First-principles data

Crystal & Space group & Case & Method & Result \\
\hline
Ca3V2O8 & C2/m & -0.75% uniaxial strain along [010] & DFT (PBEsol) & electron effective mass 1.90 electron masses \\
BGaMn & Cmmm & - & HSE06 hybrid DFT & formation energy 0.23 eV per atom \\
C$_3$N$_4$Zr$_7$ & R-3m & - & PET-MAD-S 1.6 (machine-learned potential) & formation energy -1.63 eV per atom \\
Al$_5$InN$_6$ & P3m1 & -1% biaxial strain in the (0001) plane & r2SCAN meta-GGA & hole mass (harmonic mean over directions) 0.811 m_e; energy relative to the unstrained cell 3.227 meV/atom; mean in-plane stress, positive in tension -4.447 GPa \\